First-principles data

With ωB97M-V/SMD//B3LYP-D4, we obtain for the aqueous cleavage of the Ge-O bond of Ge(GeH3)3-OH (a cluster model of germanium) by F⁻ (3 extra explicit H2O, [etchant] = 1 M, associative pathway) (remark: this method missed its lab check; rough, as its top isn't a saddle) a log10 of the pseudo-first-order Eyring rate constant per bond in s⁻¹ at 25 °C and 1 mol/L etchant of -0.7 and a per-bond log_10(k_TST/L mol⁻¹ s⁻¹) at 25 °C in the dilute limit of -0.7.

Calculations on water attack on the SiN_x model cluster SiF₃-NHSi(NH₂)₃ in the aqueous phase with rupture of the Si–N bond (in neat water with 3 additional explicit waters, associative route) with r2SCAN-D4/SMD//B3LYP-D4 (remark: this method missed its lab check; the change with temperature is unreliable; ωB97M-V's Si-N barriers are far below those from measured etch rates) yield a log10 of the reaction rate per bond in 1/s from the Eyring equation for pure water at 80 °C of 6.3 and a log10 of the reaction rate per bond in 1/s from the Eyring equation for pure water at 160 °C of 7.2.

Calculations on the Si-N cleavage reaction in silicon nitride wet etching by aqueous HF₂⁻ (model cluster Si(NH₂)₃-NH₂) (2 extra explicit H2O, [etchant] = 1 M, associative pathway) with r2SCAN-D4/SMD//B3LYP-D4 (remark: this method missed its lab check; the change with temperature is unreliable; ωB97M-V's Si-N barriers are far below those from measured etch rates) yield a log10 of the pseudo-first-order Eyring rate constant per bond in s⁻¹ at 80 °C and 1 mol/L etchant of 5.8.

Calculations on F⁻ attack on Si(OH)₂F-OH with Si–O bond breaking in aqueous medium (3 extra explicit H2O, [etchant] = 1 M, associative pathway) with ωB97M-V/SMD//B3LYP-D4 (remark: this method missed its lab check) yield a log10 of the pseudo-first-order Eyring rate constant per bond in s⁻¹ at 25 °C and 1 mol/L etchant of -0.3 and a per-bond log_10(k_TST/L mol⁻¹ s⁻¹) at 25 °C in the dilute limit of -0.3.

Calculations on neutral In–P bond hydrolysis in In(OH)₂(H₂O)–PH₂ (InP cluster model) in water (hydrolyzed in pure water, 6 more waters included explicitly) with ωB97M-V/C-PCM//B3LYP-D4 (remark: this method missed its lab check; the change with temperature is unreliable; the metal has fewer neighbors than in many solids, so may react far more easily than its film; the metal may hold too few waters; ωB97M-V's barriers on metals are below measured ones) yield a log10 of the reaction rate per bond in 1/s from the Eyring equation for pure water at 80 °C of -3.4 and a log10 of the reaction rate per bond in 1/s from the Eyring equation for pure water at 160 °C of -0.3.

Calculations on the aqueous cleavage of the Si-Si bond of Si(NH2)3-SiH3 (a cluster model of silicon-rich nitride) by F⁻ (3 extra explicit H2O, [etchant] = 1 M, associative pathway) with LC-ωPBE-D3(BJ)/SMD//B3LYP-D4 (remark: this method missed its lab check; the change with temperature is unreliable) yield a log10 of the pseudo-first-order Eyring rate constant per bond in s⁻¹ at 80 °C and 1 mol/L etchant of 0.0.

Calculations on the cleavage of the Si–Ge bond by aqueous OH⁻ in the SiH₂(GeH₃)-GeH₃ cluster model of SiGe (2 extra explicit H2O, [etchant] = 1 M, associative pathway) with LC-ωPBE-D3(BJ)/SMD//B3LYP-D4 (remark: this method missed its lab check; the change with temperature is unreliable; ωB97M-V's barriers for Ge and SiGe are far above those from measured etch rates) yield a log10 of the pseudo-first-order Eyring rate constant per bond in s⁻¹ at 80 °C and 1 mol/L etchant of 3.9.

Calculations on the cleavage of the Ti–O bond by HF in water for the Ti(OH)₃-OTi(OH)₃ cluster model of TiO₂ (4 additional explicit water molecules, 1 M etchant, pathway in which the metal first binds the incoming group) with PBE0-D3(BJ)/SMD//B3LYP-D4 (remark: this method missed its lab check; the change with temperature is unreliable; the metal has fewer neighbors than in many solids, so may react far more easily than its film; the metal may hold too few waters; ωB97M-V's barriers on metals are below measured ones; forms with a further bridge, which can be much lower, were left out) yield a log10 of the pseudo-first-order Eyring rate constant per bond in s⁻¹ at 80 °C and 1 mol/L etchant of 6.5.

With DLPNO-CCSD(T)/CBS//B3LYP-D4 plus ωB97M-V/SMD solvation, we obtain for the aqueous Si-Si bond oxidation reaction Si(SiH₃)F₂-SiH₃ + H₂O₂ (cluster model of silicon) (no supplementary explicit waters, 1 mol·L⁻¹ etchant, one-step oxidation pathway) (remark: this method missed its lab check; the change with temperature is unreliable; a closed shell was kept, though an open one is lower) a log10 of the pseudo-first-order Eyring rate constant per bond in s⁻¹ at 80 °C and 1 mol/L etchant of -5.4.

Calculations on the aqueous cleavage of the Si-Si bond of Si(OH)3-SiH2BH3⁻ (a cluster model of boron-doped silicon) by OH⁻ (3 further explicit waters, etchant at 1 mol/L, associative path) with PBE0-D3(BJ)/SMD//B3LYP-D4 (remark: this method missed its lab check; the change with temperature is unreliable; continuum solvation is poor at so high a charge) yield a log10 of the pseudo-first-order Eyring rate constant per bond in s⁻¹ at 80 °C and 1 mol/L etchant of -0.7.

Calculations on the cleavage of the Si–N bond in the cluster model Si(SiH₃)₃–NHSiH₃ of silicon-rich nitride by the anion OH⁻ in water (3 extra explicit H2O, [etchant] = 1 M, associative pathway) with ωB97M-V/C-PCM//B3LYP-D4 (remark: this method missed its lab check; the change with temperature is unreliable; ωB97M-V's Si-N barriers are far below those from measured etch rates) yield a log10 of the pseudo-first-order Eyring rate constant per bond in s⁻¹ at 80 °C and 1 mol/L etchant of 2.2.

Calculations on the aqueous oxidation of the Si-H bond of Si(OH)-H on an edge of a ten-atom cage cut from silicon and capped with H, as on a (100) face (a cluster model of silicon) by H2O2 with F⁻ (3 further explicit waters, etchant at 1 mol/L, its parts already together, multistep oxidation) with LC-ωPBE-D3(BJ)/SMD//B3LYP-D4 (remark: this method missed its lab check; the change with temperature is unreliable) yield a decadic logarithm of the Eyring–Polanyi rate per bond in s⁻¹ at 80 °C with the pre-formed etchant complex at 1 mol dm⁻³ of -5.6.

With r2SCAN-D4/SMD//B3LYP-D4, we obtain for the aqueous oxidation of the Si-Si bond of Si(SiH3)3-SiH3 (a cluster model of silicon) by ClO⁻ (3 further explicit waters, etchant at 1 mol/L, multistep oxidation) (remark: this method missed its lab check; the change with temperature is unreliable; only the oxidant's O transfer was searched, and its Cl transfer may be much faster) a log10 of the pseudo-first-order Eyring rate constant per bond in s⁻¹ at 80 °C and 1 mol/L etchant of 5.1.

Calculations on Hf–O bond cleavage in Hf(OH)F₂-OHf(OH)₃ (a cluster model of HfO₂) by H₂O₂ in aqueous solution with the reagent's O–O bond left intact (3 additional explicit water molecules, 1 M etchant, pathway in which the metal first binds the incoming group) with ωB97M-V/C-PCM//B3LYP-D4 (remark: this method missed its lab check; the change with temperature is unreliable; the metal has fewer neighbors than in many solids, so may react far more easily than its film; the metal may hold too few waters; ωB97M-V's barriers on metals are below measured ones; forms with a further bridge, which can be much lower, were left out) yield a log10 of the pseudo-first-order Eyring rate constant per bond in s⁻¹ at 80 °C and 1 mol/L etchant of 1.8.

With r2SCAN-D4/SMD//B3LYP-D4, we obtain for the oxidative reaction of HOCl with the Si–H bond of the silicon model cluster SiH(SiH₃)₂–H in aqueous medium (concerted oxidation with 3 additional explicit waters, etchant concentration 1 mol L⁻¹) (remark: this method missed its lab check; only the oxidant's O transfer was searched, and its Cl transfer may be much faster) a log10 of the pseudo-first-order Eyring rate constant per bond in s⁻¹ at 25 °C and 1 mol/L etchant of -1.4.

With LC-ωPBE-D3(BJ)/SMD//B3LYP-D4, we obtain for the oxidation of the Si–Ge bond in the SiGe cluster model Si(GeH₃)(OH)₂-GeH₃ by H₂O₂ in aqueous solution (no supplementary explicit waters, 1 mol·L⁻¹ etchant, one-step oxidation pathway) (remark: this method missed its lab check; the change with temperature is unreliable; ωB97M-V's barriers for Ge and SiGe are far above those from measured etch rates) a log10 of the pseudo-first-order Eyring rate constant per bond in s⁻¹ at 80 °C and 1 mol/L etchant of -11.9.

Calculations on the cleavage of the Si–O bond by H₃PO₄ in water for the Si(OH)₂F-OSiH₃ cluster model of SiO₂ (4 extra explicit H2O, [etchant] = 1 M, associative pathway) with LC-ωPBE-D3(BJ)/SMD//B3LYP-D4 (remark: this method missed its lab check; the change with temperature is unreliable) yield a log10 of the pseudo-first-order Eyring rate constant per bond in s⁻¹ at 80 °C and 1 mol/L etchant of 2.0 and a log10 of the pseudo-first-order Eyring rate constant per bond in s⁻¹ at 160 °C and 1 mol/L etchant of 2.1.

With ωB97M-V/C-PCM//B3LYP-D4, we obtain for the NH₃-facilitated reaction of water with Si(SiH₃)₂F-SiH₃ (a silicon cluster model) that breaks the Si–Si bond in aqueous solution (3 extra explicit H2O, [etchant] = 1 M, associative pathway) (remark: this method missed its lab check; the change with temperature is unreliable) a log10 of the pseudo-first-order Eyring rate constant per bond in s⁻¹ at 80 °C and 1 mol/L etchant of 3.7.

Calculations on the Si-Ge hydrolysis step in acidic wet etching of SiGe (modeled by the SiH(GeH₃)₂-GeH₃ cluster) with aqueous H₃O⁺ (3 additional explicit water molecules, 1 M etchant, direct pathway without adduct formation) with r2SCAN-D4/SMD//B3LYP-D4 (remark: this method missed its lab check; the change with temperature is unreliable; probably too high, as the hydronium must stay beside the bond; ωB97M-V's barriers for Ge and SiGe are far above those from measured etch rates) yield a log10 of the pseudo-first-order Eyring rate constant per bond in s⁻¹ at 80 °C and 1 mol/L etchant of -13.3 and a log10 of the pseudo-first-order Eyring rate constant per bond in s⁻¹ at 160 °C and 1 mol/L etchant of -10.4.

With r2SCAN-D4/SMD//B3LYP-D4, we obtain for the Si-Si bond rupture of Si(OH)F-Si under attack by OH⁻ (with N(CH₃)₄⁺) in aqueous solution, on an edge of a ten-atom cage of silicon with H caps, as on a (100) face (cluster model) (associative mechanism, 3 additional explicit waters, preformed etchant complex at 1 mol/L) (remark: this method missed its lab check; the change with temperature is unreliable) a decadic logarithm of the Eyring–Polanyi rate per bond in s⁻¹ at 80 °C with the pre-formed etchant complex at 1 mol dm⁻³ of 4.9.

Calculations on the aqueous cleavage of the Si-N bond of Si(NH2)F2-N(SiH3)2 (a cluster model of silicon nitride) by HO2⁻ (keeping its O-O bond) (3 further explicit waters, etchant at 1 mol/L, associative path) with ωB97M-V/C-PCM//B3LYP-D4 (remark: this method missed its lab check; the change with temperature is unreliable; probably overstates the barrier, as another protonated group would leave first; ωB97M-V's Si-N barriers are far below those from measured etch rates) yield a log10 of the pseudo-first-order Eyring rate constant per bond in s⁻¹ at 80 °C and 1 mol/L etchant of 4.5.

Calculations on aqueous hydrolytic cleavage of the B-O linkage of the anion [BF₃-OSiH₃]⁻ (model of BSG) (microsolvated by 3 additional waters, in pure water, direct adduct-free channel) with PBE0-D3(BJ)/SMD//B3LYP-D4 (remark: this method missed its lab check; the change with temperature is unreliable) yield a log10 of the reaction rate per bond in 1/s from the Eyring equation for pure water at 80 °C of -12.0 and a log10 of the reaction rate per bond in 1/s from the Eyring equation for pure water at 160 °C of -8.5.

With LC-ωPBE-D3(BJ)/SMD//B3LYP-D4, we obtain for the aqueous cleavage of the Si-Ge bond of Si(GeH3)(OH)2-GeH3 (a cluster model of SiGe) by HF2⁻ (1 further explicit water, etchant at 1 mol/L, associative path) (remark: this method missed its lab check; the change with temperature is unreliable; with so few waters the barrier may be far off; ωB97M-V's barriers for Ge and SiGe are far above those from measured etch rates) a log10 of the pseudo-first-order Eyring rate constant per bond in s⁻¹ at 80 °C and 1 mol/L etchant of 1.9.

With r2SCAN-D4/SMD//B3LYP-D4, we obtain for the Si(NHSiH₃)(NH₂)₂-NHSiH₃ + 2 HF reaction in water (Si–N cleavage, silicon nitride cluster model) (associative mechanism, 3 additional explicit waters, preformed etchant complex at 1 mol/L) (remark: this method missed its lab check; the change with temperature is unreliable; probably overstates the barrier, as another protonated group would leave first; ωB97M-V's Si-N barriers are far below those from measured etch rates) a decadic logarithm of the Eyring–Polanyi rate per bond in s⁻¹ at 80 °C with the pre-formed etchant complex at 1 mol dm⁻³ of 5.9.

Calculations on Si-Si bond breaking by HF in the presence of H₃O⁺ in water for silicon modeled as a Si(SiH₃)₂F-SiH₃ cluster (associative mechanism, 3 additional explicit waters, preformed etchant complex at 1 mol/L) with ωB97M-V/C-PCM//B3LYP-D4 (remark: this method missed its lab check; the change with temperature is unreliable) yield a decadic logarithm of the Eyring–Polanyi rate per bond in s⁻¹ at 80 °C with the pre-formed etchant complex at 1 mol dm⁻³ of -11.3.

With r2SCAN-D4/SMD//B3LYP-D4, we obtain for the aqueous cleavage of the Si-C bond of Si(OSiH3)2(OH)-CH3 (a cluster model of a low-k organosilicate) by HF with H3O⁺ (3 further explicit waters, etchant at 1 mol/L, its parts already together, associative path) (remark: this method missed its lab check; the change with temperature is unreliable) a decadic logarithm of the Eyring–Polanyi rate per bond in s⁻¹ at 80 °C with the pre-formed etchant complex at 1 mol dm⁻³ of -11.3.

With PBE0-D3(BJ)/SMD//B3LYP-D4, we obtain for aqueous Si-N acid hydrolysis of SiF₃-NHSiH₃ (SiN cluster model) with H₃O⁺ (1 extra explicit H2O, 1 M etchant, associative mechanism) (remark: this method missed its lab check; the change with temperature is unreliable; with so few waters the barrier may be far off; ωB97M-V's Si-N barriers are far below those from measured etch rates) a log10 of the pseudo-first-order Eyring rate constant per bond in s⁻¹ at 80 °C and 1 mol/L etchant of 3.7 and a log10 of the pseudo-first-order Eyring rate constant per bond in s⁻¹ at 160 °C and 1 mol/L etchant of 4.2.

Calculations on the H₃O⁺-assisted cleavage of the Si–N bond of Si(NH₂)₃-NH₂ (a Si3N4 model cluster) by H₃PO₄ in water (associative mechanism, 3 additional explicit waters, preformed etchant complex at 1 mol/L) with LC-ωPBE-D3(BJ)/SMD//B3LYP-D4 (remark: this method missed its lab check; the change with temperature is unreliable; ωB97M-V's Si-N barriers are far below those from measured etch rates) yield a decadic logarithm of the Eyring–Polanyi rate per bond in s⁻¹ at 80 °C with the pre-formed etchant complex at 1 mol dm⁻³ of 3.7 and a decadic logarithm of the Eyring–Polanyi rate per bond in s⁻¹ at 160 °C with the pre-formed etchant complex at 1 mol dm⁻³ of 5.5.

With r2SCAN-D4/SMD//B3LYP-D4, we obtain for Hf–O bond cleavage in Hf(OH)F₂-OHf(OH)₃ (a cluster model of HfO₂) by HF together with H₃O⁺ in aqueous solution (microsolvated by 3 additional H2O, c(preassociated etchant) = 1 mol/L, entering ligand first adds to the metal center) (remark: this method missed its lab check; the change with temperature is unreliable; the metal has fewer neighbors than in many solids, so may react far more easily than its film; the metal may hold too few waters; ωB97M-V's barriers on metals are below measured ones; forms with a further bridge, which can be much lower, were left out) a decadic logarithm of the Eyring–Polanyi rate per bond in s⁻¹ at 80 °C with the pre-formed etchant complex at 1 mol dm⁻³ of 4.4.

With LC-ωPBE-D3(BJ)/SMD//B3LYP-D4, we obtain for aqueous H₂O₂ with HF oxidizing the Ge-Ge bond of the germanium model cluster GeH(OH)₂-GeH₃ (multi-step oxidation pathway, 3 extra explicit waters, 1 mol L⁻¹ pre-associated etchant) (remark: this method missed its lab check; the change with temperature is unreliable; ωB97M-V's barriers for Ge and SiGe are far above those from measured etch rates) a decadic logarithm of the Eyring–Polanyi rate per bond in s⁻¹ at 80 °C with the pre-formed etchant complex at 1 mol dm⁻³ of -10.2.

Calculations on the aqueous cleavage of the Ge-Si bond of Ge(SiH3)(OH)2-SiH3 (a cluster model of SiGe) by HF (6 further explicit waters, etchant at 1 mol/L, associative path) with PBE0-D3(BJ)/SMD//B3LYP-D4 (remark: this method missed its lab check; the change with temperature is unreliable; ωB97M-V's barriers for Ge and SiGe are far above those from measured etch rates) yield a log10 of the pseudo-first-order Eyring rate constant per bond in s⁻¹ at 80 °C and 1 mol/L etchant of -9.5.

Calculations on the aqueous oxidation of the Si-Ge bond of Si(OH)3-Ge(GeH3)3 (a cluster model of SiGe) by peracetic acid (3 further explicit waters, etchant at 1 mol/L, multistep oxidation) with LC-ωPBE-D3(BJ)/SMD//B3LYP-D4 (remark: this method missed its lab check; the change with temperature is unreliable; ωB97M-V's barriers for Ge and SiGe are far above those from measured etch rates) yield a log10 of the pseudo-first-order Eyring rate constant per bond in s⁻¹ at 80 °C and 1 mol/L etchant of -1.5.